{"formula": "monoclinic CsMgKTe2", "sg": "C2/m", "xc": "PBEsol+D3(BJ)", "calculated band gap [eV]": 1.53}
{"formula": "rhombohedral TiSnPtS6", "sg": "R3", "xc": "DFT-LDA", "harmonic average of the effective mass of holes over crystal directions [mₑ]": 1.000}
{"formula": "hexagonal Sc2SbSe", "sg": "P-6m2", "case": "(11-20) face, 5.9 Å slab", "xc": "HSE06 hybrid DFT", "calculated band gap [eV]": 0.00}
{"formula": "monoclinic Cs2Cd2OSe2", "sg": "C2/m", "xc": "r2SCAN+D4", "effective mass of electrons [mₑ]": 0.25}
{"formula": "orthorhombic TlCdBr3", "sg": "Pnma", "case": "(001) face, 7.6 Å slab", "xc": "HSE06 hybrid DFT", "IP [eV]": 7.03}
{"formula": "monoclinic Pt3Cu2Al10", "sg": "C2/m", "case": "neutral Cu vacancy defect (VCu), supercell size: 45 atoms", "xc": "HSE06 hybrid DFT", "density of electronic states g(E) within roughly 0.4 eV on either side of the Fermi level [states/eV per atom]": 0.308}
{"formula": "hexagonal Mg7Ga4", "sg": "P-6m2", "case": "neutral Ga vacancy defect (VGa) (10-fold site), supercell size: 33 atoms", "xc": "r2SCAN meta-GGA", "mean radial displacement of the defect's first coordination shell (positive outward) [Å]": -0.090, "greatest distance moved by any host atom [Å]": 0.489}
{"formula": "tetragonal GaAl4As4Sb", "sg": "I-4m2", "case": "(100) face, 8.2 Å slab", "xc": "r2SCAN meta-GGA", "conduction band minimum below the vacuum level [eV]": 4.09}
{"formula": "tetragonal MnIrPt2", "sg": "P4/mmm", "case": "Ni substituting for Ir (NiIr), sublattice concentration 1/8", "xc": "HISS", "density of electronic states g(E) within roughly 0.4 eV on either side of the Fermi level [states/eV per atom]": 0.475, "spin polarisation near the Fermi level [%]": -1.06, "total magnetic moment per cell [μB]": 2.201, "largest local magnetic moment (spin contribution) [μB]": 4.409}
{"formula": "CsRbH2Br2Cl2", "sg": "C2", "xc": "vdW-DF-cx", "bulk modulus B_0 [GPa]": 13}
{"formula": "InAl2B2As5", "sg": "Cm", "xc": "DFT (PBEsol)", "Voigt–Reuss–Hill shear modulus [GPa]": 49.74, "isotropic Young's modulus in the Voigt–Reuss–Hill (VRH) scheme [GPa]": 124.1, "polycrystalline Poisson's ratio ν (Hill average)": 0.247, "Vickers hardness (empirical model) [GPa]": 7.511, "v_L (polycrystal) [km s⁻¹]": 5.558, "polycrystalline transverse sound velocity [km s⁻¹]": 3.221}
{"formula": "tetragonal GaGe2Sb", "sg": "I-42d", "xc": "PET-OMat-S (machine-learned potential)", "lowest optical-branch frequency at the BZ center (negative for an imaginary mode) [cm-1]": 55.59}
{"formula": "tetragonal Mg2In9Sn", "sg": "P4/mmm", "case": "Al substituting for Mg (AlMg), sublattice concentration 1/4", "xc": "r2SCAN meta-GGA", "density of electronic states g(E) within roughly 0.4 eV on either side of the Fermi level [states/eV per atom]": 0.416}
{"formula": "orthorhombic BaCaMnTe3", "sg": "Cmcm", "case": "neutral Ca-on-Ba antisite (CaBa), supercell size: 36 atoms", "xc": "AK13", "remark": "not the ground state", "total magnetic moment per cell [μB]": 30, "largest local magnetic moment (spin contribution) [μB]": 4.440}
{"formula": "trigonal CsMoTeO6", "sg": "P312", "case": "(11-20) face, 8.0 Å slab", "xc": "DFT (PBEsol)", "surface energy γ [J m-2]": 0.34}
{"formula": "tetragonal GeSi7", "sg": "P-4m2", "case": "neutral Ge vacancy defect (VGe), supercell of 64 atoms, under germanium-rich conditions", "xc": "HSE06 hybrid DFT", "remark": "doubtful: it includes the strain energy of another functional's geometry", "defect formation enthalpy ΔH_f [eV]": 4.16}